Calculated properties

Calculations on a 2D form of monoclinic LiAuI₄ (P2₁/c) (1L) with r²SCAN+D3(BJ) yield an electron affinity χ of 5.37 eV. With revTPSS, we obtain for a 2D form of monoclinic ZrSn₃S₈ (C2/m) (2-layer) an electron affinity χ of 5.83 eV. With rSCAN, we obtain for the (100) surface plane of tetragonal Al₃As₂Sb (I4̄m2) (slab thickness = 6.3 Å) an electron affinity χ of 5.08 eV. With PW91, we obtain for the (001) surface plane of diamond cubic Si (hydrogen-terminated film, 21.7 Å thick) an electron affinity χ of 4.04 eV. Calculations on a 2D form of monoclinic WMoS₂Te₂ (Cm) (1L) with SCAN yield an electron affinity χ of 3.84 eV. Calculations on the (001) surface of PbI2 (P42/mnm) (4.7 Å film) with HSE06@PBE yield an electron affinity χ of 3.30 eV. Calculations on the (110) surface plane of chalcopyrite InGaP₂ (slab thickness = 4.0 Å) with HSE06@PBE yield an electron affinity χ of 3.42 eV. Calculations on a 2D form of GeCr₂SiSe₆ with DFT-PBE yield an electron affinity χ of 4.73 eV.